{"formula": "Ni2Mn3", "sg": "#123", "case": "(110)-oriented surface, film thickness 7.8 Å", "xc": "HSEsol", "remark": "doubtful", "near-E_F spin polarization [%]": -17.35}
{"formula": "Ni2As", "sg": "#225", "case": "Fe-for-Ni substitution (FeNi), substitution level 1/16", "xc": "r²SCAN+rVV10", "remark": "doubtful", "near-E_F spin polarization [%]": -2.22, "total magnetization of the cell [μB]": 4.368}
{"formula": "K2OsBr6", "sg": "Fm-3m", "case": "S substituting for Br, 16.7% S", "xc": "r²SCAN", "remark": "doubtful: a missing or small moment may come from starting with too little spin, or none", "near-E_F spin polarization [%]": 54.87, "total magnetization of the cell [μB]": 1.012, "maximum spin magnetic moment on a single atom [μB]": 0.531}
{"formula": "Co5Ru3Si8", "sg": "#146", "case": "Pt-for-Co substitution (PtCo) (next to 7 Si), substitution level 1/10", "xc": "PBEsol", "near-E_F spin polarization [%]": -8.29, "maximum spin magnetic moment on a single atom [μB]": 0.331}
{"formula": "Sc5MnCu4", "sg": "P4/mmm", "case": "(110) surface, 6.7 Å film", "xc": "PBEsol", "remark": "doubtful", "near-E_F spin polarization [%]": -12.97}
{"formula": "Ni5Fe4", "sg": "#139", "case": "(100)-oriented surface, film thickness 15.0 Å", "xc": "PBEsol", "remark": "doubtful", "near-E_F spin polarization [%]": -68.41}
{"formula": "Pt3Co", "sg": "#139", "case": "(100)-oriented surface, film thickness 5.7 Å", "xc": "r²SCAN", "remark": "doubtful", "near-E_F spin polarization [%]": -33.19}
{"formula": "CuPt2", "case": "(0001) film, t ≈ 13 Å, outermost Pt atoms replaced with Ni", "xc": "r²SCAN", "near-E_F spin polarization [%]": -25.77, "maximum spin magnetic moment on a single atom [μB]": 0.882}